Simulation summary

O_i in a supercell of amorphous HfO2 between TiN(001) electrode slabs (6.3 Å from the electrode's outer plane at interface 1, in the amorphous HfO2, 8.6×10¹³ per cm²) was studied in LAK (remark: one site in one model), where its charge state at the electrode's Fermi level equals -2 e, its number of Bader electrons that the electrode gains from the defect equals -0.90 and its Bader charge of the O atom equals -1.34 e.
Within LAK, La on Zr's site in a stack of monoclinic ZrO2(010) between TiN(001) electrodes with 5.5 more O per nm² (8.5 Å from the electrode's outer plane at interface 1, in the monoclinic ZrO2, at a site bonded to 7 O, 9.2×10¹³ per cm²) (remark: one site in one model) is found to have a charge state at the electrode's Fermi level of -1 e, a number of Bader electrons that the electrode gains from the defect of -0.35 and a Bader charge of the La atom of 2.17 e.
interstitial O atom in a symmetric Mo(110)/amorphous Al2O3/Mo(110) structure (8.8 Å from the electrode's outer plane at interface 1, in the amorphous Al2O3, 8.9×10¹³ per cm²) was studied in r²SCAN (remark: one site in one model; includes another atom's leaving its site), where its charge state at the electrode's Fermi level equals -2 e, its number of Bader electrons that the electrode gains from the defect equals -0.73, its Bader charge of the O atom equals -1.73 e and its length of the O atom's shortest bond, to Al equals 1.74 Å.